Simulation summary

Calculations on the N–N complex (N_O–N_O) in rhombohedral LaAlO3 (lowest-energy configuration for each charge state) with HSE06 (remark: rough, as the host's stress is far from linear; the supercell may bias an open shell's anisotropy; depends on the cell's size; it may have changed its form; not checked against measurements) yield a defect level E(+4/+3) − Ev in the most stable orientation, uniaxially stressed along [100] to +1% strain of 1.036 eV.